First-principles data

Within r2SCAN meta-GGA, Co3 Ru1 Sb8 (P2/m, no. 10) is found to have a plasma frequency of 2.36 eV, a rms Fermi velocity of 4.63 ×10⁵ m/s, a resistivity times mean free path of 41.9 ×10⁻¹⁶ Ω m², a lowest plasma frequency of 1.12 eV, a highest plasma frequency of 3.62 eV and a resistivity times mean free path along best axis of 17.8 ×10⁻¹⁶ Ω m².
Within r²SCAN+U, Cl1 F1 Fe1 (P4_2/mmc, no. 131) is found to have a computed least direct gap of 3.74 eV.
Within HSE06 hybrid DFT, O4 Pd1 Sr2 (Pbam, no. 55) is found to have a computed band gap of 2.17 eV.
Within r²SCAN shifted to the HSE06 gap, Mg2CdZn2S5 (I-4m2) is found to have a refractive index at long wavelengths of 2.15, an electronic permittivity of 4.64, a refractive index at 589 nm of 2.24, a birefringence at long wavelengths of 0.001, a birefringence at 589 nm of 0.002 and a Abbe number of 19.